First-principles data

At the r²SCAN+rVV10 level, Li2ZnI4 (Pnma) shows a m*_DOS (electrons) of 1.2 m_e, a Nc at room temperature of 3.2e+19 per cm³, an energy separation to the next conduction band of 0.00 eV, an effective mass of a hole (m*h) of 2.1 m_e, a valence-band density-of-states effective mass of 4.3 m_e and a valence band effective density of states Nv at room temperature of 2.2e+20 per cm³. At the r²SCAN + SOC level, V6AuAl5 (Immm) shows an anisotropy constant K of 0.39 MJ/m³ and a magnetocrystalline anisotropy energy of 0.071 meV per magnetic atom. According to r²SCAN, Na3Tl2AcO6 (C2/m) has an electron effective mass along an axis tilted 22 degrees from [10−1] of 0.36 m_e and a conduction-band effective mass normal to that direction of 0.29 m_e. At the r²SCAN+U level, NaCo2F5 (Cmcm) shows a distance to the convex hull of 48 meV/atom and a calculated density of 3.82 g cm⁻³. At the r²SCAN+rVV10 level, ZnAs2F8 (C2/c) shows a Vzz at the Zn nucleus of -1.43 ×10²¹ V/m², a Zn quadrupolar asymmetry parameter ηQ of 0.60, a magnitude of the Zn quadrupole coupling constant of 4.23 MHz, a highest ν_NQR(Zn) of 1.20 MHz, a Vzz at the As nucleus of -24.3 ×10²¹ V/m² and an As quadrupolar asymmetry parameter ηQ of 0.07. According to r²SCAN, Na4Pt3 (P6/mmm) has a 5d-projected electron count per Pt site in the occupied bands of 9.2 and a DOS-weighted average of E − EF over occupied Pt 5d states of -2.58 eV. At the r²SCAN level, WMo2 (P-1) shows a ρλ figure of merit along the worst transport axis of 8.85 ×10⁻¹⁶ Ω m². According to r²SCAN+rVV10, Cs3KNa2As2 (P3m1) has a mean Cs Bader volume of 42.7 Å^3, a mean K Bader volume of 25.1 Å^3, a mean Na Bader volume of 13.4 Å^3 and a mean As Bader volume of 59.0 Å^3.